DFT results

Task: estimate the revM11 result for hexagonal phosphorus pentafluoride (space group No. 194) (under 1 GPa pressure).
Answer: calculated band gap 15.84 eV

Task: estimate the r²SCAN+D3(BJ)-ATM result for rhombohedral C7 Ge5 Ti2 (space group No. 160) (biaxial ε∥ = -2.4%, (0001) plane).
Answer: calculated band gap 0.73 eV

Q: What does evGW0@r²SCAN give for Ca2HgZnSe4 (space group R3m) (on the lattice of Ca2HgZnS4)?
A: The calculated band gap is 1.94 eV.

Q: What does DFT-HSE06 give for tetragonal ordered Cd0.8Hg0.2Se0.2Te0.8 (space group No. 82) (-2.4% [110] uniaxial strain)?
A: The calculated band gap is 1.08 eV.

Q: What does sX-LDA give for trigonal Sb1 Se1 (space group No. 164)?
A: The calculated band gap is 0.00 eV.

Q: What does M08-HX give for tetragonal Al2 As1 Ga1 P2 (space group No. 119) (+3% [110] uniaxial strain)?
A: The calculated band gap is 4.02 eV.

Task: estimate the mBEEF result for PbZrO3 (space group R-3) (remark: doubtful: it relaxed to a cell whose proportions differ from the given one's by over 8%).
Answer: calculated band gap 3.28 eV

Task: estimate the GLLB-SC result for cubic zinc hexafluorotitanate (space group No. 225) (+3% biaxial (001) strain at constant perpendicular cell length).
Answer: calculated band gap 7.28 eV

Task: estimate the DFT-HSE06 result for orthorhombic C2 N2 Nb1 Zr3 (space group No. 65) (lattice parameters set to HfZr3C2N2 values).
Answer: calculated band gap 0.00 eV

Q: What does DFT-HSE06 give for rhombohedral Al1 Zn3 (space group No. 166)?
A: The calculated band gap is 0.00 eV.

Q: What does HISS give for cubic Ba2 O6 Sc1 Ti1 (space group No. 225) (lattice parameters set to Ba2ScSnO6 values)?
A: The calculated band gap is 0.00 eV.

Task: estimate the DFT-HSE06 result for wurtzite magnesium telluride.
Answer: calculated band gap 3.30 eV
When it is measured, the band gap is 3.49 eV (β, wurtzite, direct).